Computed values

With HSE06 on r²SCAN geometries, we obtain for an O atom (bonded to 2 Ga; 2.53 Å from the defect) at an O vacancy (charge 0; the missing O was bonded to 2 Ga and 1 Zn; nearest metals Ga at 1.2 Å, Ga at 1.5 Å, Zn at 2.7 Å, Ga at 3.5 Å and Zn at 3.6 Å) in Ga-Zn-O in the amorphous phase (Ga:Zn at. ratio 2:1) (remark: such values missed their lab check; a learned potential made the glass; includes a lasting rearrangement of the glass; the sign means little, as η is near 1) a ¹⁷O quadrupole coupling constant (C_Q) of -5.13 MHz.